DFT results

Compound; Symmetry; System; experiment; Method; Remark; Result
(201) beryllium hydride surface; P4_12_12; -; -; r2SCAN meta-GGA; -; surface energy 0.51 J/m²
MgGa6Al5Nb3O24; Cm; -; -; r2SCANh; without LO-TO splitting; top optical phonon 866 cm⁻¹
gallium monoiodide; Cmcm; -; -; r2SCAN+rVV10; -; bulk modulus 17 GPa
4H-gallium(III) nitride; -; temperature: 300; GaN (wurtzite, P63mc): thermal conductivity = 215 W/(m K) (in the basal plane, low defect density, natural isotopes); r2SCAN meta-GGA; -; "lattice thermal conductivity in its best direction at 300 K by the Boltzmann equation in r2SCAN 184.31 W/(m K); mean lattice thermal conductivity with one isotope of each element at 300 K by the Boltzmann equation in r2SCAN 244.52 W/(m K); share of the heat-carrying phonons' scattering that is by four-phonon collisions at 300 K by the Boltzmann equation in r2SCAN 5.0 %; free path beyond which half of the heat is carried at 300 K by the Boltzmann equation in r2SCAN 285.8 nm; lattice thermal conductivity along a at 300 K by the Boltzmann equation in r2SCAN 184.31 W/(m K); lattice thermal conductivity along b at 300 K by the Boltzmann equation in r2SCAN 184.31 W/(m K)"
(041) Ti3Ge surface; Cmcm; -; -; r2SCAN meta-GGA; -; work function 3.79 eV
rock-salt yttrium mononitride; -; temperature: 300, carriers: holes, doping: 19; band gap = 1.5 eV; r2SCAN's bands with HSE06's correction to the gap (with spin-orbit coupling); -; theoretical band gap with spin-orbit coupling 1.06 eV
aluminum orthoborate; C2/m; temperature: 300; -; r2SCAN meta-GGA; -; "lattice thermal conductivity in its best direction at 300 K by the Boltzmann equation in r2SCAN 56.27 W/(m K); mean lattice thermal conductivity with one isotope of each element at 300 K by the Boltzmann equation in r2SCAN 45.36 W/(m K); share of the heat-carrying phonons' scattering that is by four-phonon collisions at 300 K by the Boltzmann equation in r2SCAN 4.0 %; free path beyond which half of the heat is carried at 300 K by the Boltzmann equation in r2SCAN 66.0 nm; lattice thermal conductivity along a at 300 K by the Boltzmann equation in r2SCAN 24.32 W/(m K); lattice thermal conductivity along b at 300 K by the Boltzmann equation in r2SCAN 56.27 W/(m K)"
HgZn2S3; Fdd2; -; -; Boltzmann equation in r2SCAN; -; "share of the lattice thermal conductivity that is tunnelling between modes at 300 K by the Boltzmann equation in r2SCAN 11.22 %; ratio of the best direction's lattice thermal conductivity to the worst's at 300 K by the Boltzmann equation in r2SCAN 1.25; lattice thermal conductivity in its worst direction at 300 K by the Boltzmann equation in r2SCAN 1.50 W/(m K); mean width of the phonons, as a share of their frequency, at 300 K by the Boltzmann equation in r2SCAN 2.18 %; mean lattice thermal conductivity at 300 K by the Boltzmann equation in r2SCAN 1.69 W/(m K)"
calcite-type GaBO3; R-3c; -; -; r2SCAN meta-GGA; -; "shear modulus 117 GPa; Young's modulus 297 GPa"
KTlSe; P2_1/m; -; -; r2SCAN+rVV10; -; volume 33.6 Å³ per atom
CaHf2O5; P21/c; -; -; HSE06 hybrid DFT; -; energy of formation -3.46 eV per atom
TiMn3; Fm-3m; -; -; r2SCAN meta-GGA; -; "shear modulus 59 GPa; Young's modulus 142 GPa"
CoNiSi4; I4_1/amd; -; -; r2SCAN meta-GGA; -; net moment 0.00 μB per atom
TaSbO5; P-1; -; -; TASK; -; theoretical excess of the least direct gap over the band gap in TASK 0.17 eV
SnIBr; Pnma; -; -; r2SCAN meta-GGA; -; bulk modulus 10 GPa
potassium ferrate(VI); Pnma; compare: mixture; formation enthalpy = -1027 kJ/mol; DFT (PBEsol); -; "volume in PBEsol 16.16 Å³ per atom; formation energy in PBEsol -1.484 eV per atom; largest moment on an atom in PBEsol 1.16 μB"
Li3Ti4Ir4CuSi4; P-43m; temperature: 900, bands: hse06, carriers: holes, doping: 19; -; strained cells' levels (r2SCAN, without spin-orbit coupling); -; holes' deformation potential 1.0 eV
LiTl2MoF6; Fm-3m; -; -; r2SCAN+U; the magnetic order is undecided; net moment 0.30 μB per atom
PbPtSe3; Cmcm; -; -; r2SCAN+rVV10; -; net moment 0.00 μB per atom
Ni6GeSi; Fm-3m; -; -; r2SCAN, harmonic; -; "lowest optical phonon at Γ (negative if imaginary) by r2SCAN 78 cm⁻¹; highest phonon at Γ without the LO shift by r2SCAN 334 cm⁻¹; lowest phonon among the waves that double the cell (negative if imaginary) by r2SCAN 88 cm⁻¹; most imaginary phonon (negative, or 0 if there is none) by r2SCAN 0 cm⁻¹; top of the phonon spectrum by r2SCAN 334 cm⁻¹; mean phonon frequency by r2SCAN 213 cm⁻¹"
chromium orthovanadate; Pnc2; -; -; r2SCAN+U; -; "shear modulus 96 GPa; Young's modulus 247 GPa"
magnesium molybdate; F-43m; -; MgMoO4 (C2/m): formation enthalpy = -329.9 kcal/mol (298 K); r2SCAN meta-GGA; -; energy of formation -2.42 eV per atom
Y4BrCl3; P3m1; -; -; r2SCAN+rVV10; -; "density 3.99 g/cm³; energy above competing phases 38 meV/atom; cohesive energy 4.57 eV/atom"
ternary skutterudite Ge3Ir2Se3; R-3; -; -; r2SCAN+rVV10; -; energy of formation -0.52 eV per atom
ThCu2Sn2; P4/nmm; -; -; r2SCAN+rVV10; -; energy of formation -0.40 eV per atom
thallium bismuth telluride; Fd-3m; -; -; r2SCAN+rVV10; -; net moment 0.00 μB per atom
Ag3Cu3P2S8; P1; -; -; r2SCAN meta-GGA; -; energy of formation -0.31 eV per atom
Cd2InAsS2; Imm2; -; -; HSE06 hybrid DFT; -; theoretical band gap 1.25 eV
Ti8C7; Fm-3m; -; -; r2SCAN meta-GGA; -; "density 4.80 g/cm³; energy above competing phases 29 meV/atom; cohesive energy 7.00 eV/atom; states at Fermi level 0.11 per eV per atom"
Tb4YN3; R3m; -; -; r2SCAN meta-GGA; 4f moments left out; "largest atomic moment 0.26 μB; magnetisation 0.00 T; size of the spin polarisation at Fermi level 0.00 %; lead of parallel spins over the best other order -8 meV per magnetic atom"
LiSrBi; Pnma; -; -; r2SCAN meta-GGA; -; bulk modulus 32 GPa
Ba3PdO4; I4/mmm; -; -; r2SCAN+rVV10; -; net moment 0.00 μB per atom